formula & space group & system & functional & remark & result \\
\hline
one Re atom on free-standing monolayer GaS with one S vacancy in the upper face & - & - & RPBE on r2SCAN+rVV10 geometries & the same calculation in r2SCAN+rVV10 missed its lab check & depth of the deepest binding site below the free-atom energy (positive if bound) 5.38 eV; energy of the lowest-energy site referenced to the adatom on the pristine sheet -5.63 eV \\
Mo & Im-3m, cubic & substitutional-interstitial Ru-O pair (Ru on the Mo site), supercell of 108 sites, d_pair = 1.96 Å, no host neighbors in common, CN(O–Mo) = 4 & r2SCAN meta-GGA & not checked against measurements; the interaction reaches far, so further shells and periodic images may matter & binding energy of the complex (positive if association is favoured) 0.156 eV \\